DFT results

Formula & Case & Functional & Remark & Result \\
\hline
non-crystalline In–Ga–Zn oxide with [In]:[Ga]:[Zn] = 3:1:2 & In atom (bonded to 5 O; 3.64 Å from the defect) at interstitial H (charge -1; as H on metal; nearest metals Ga at 1.8 Å, In at 1.8 Å, Zn at 2.9 Å, In at 3.0 Å and In at 3.3 Å) & LAK on r2SCAN geometries & such values missed their lab check, which had only other elements; a learned potential made the glass; usually not the lowest form at this charge & ¹¹⁵In quadrupole coupling C_Q (eQV_zz/h) 289 MHz \\
In-Al-O in the amorphous phase, cation composition In:Al = 2:1 & - & DFT (r2SCAN) & a learned potential made the glass; not checked against measurements & average effective mass of electrons 0.270 m_0; electronic dielectric constant ε$_{∞}$ 3.87; density 5.73 g/cm³ \\